DFT results

compound  system  functional  remark  quadrupole coupling C_Q of ⁷¹Ga [MHz]  field-gradient asymmetry η
low-density amorphous structure of InGaZnO$_{4}$ at 5.24 grams per cubic centimetre  Ga atom (bonded to 4 O at 1.81 to 1.90 Å), no defects, quench #5  DFT (r2SCAN)  such values missed their lab check; a learned potential made the glass  -21.6  0.24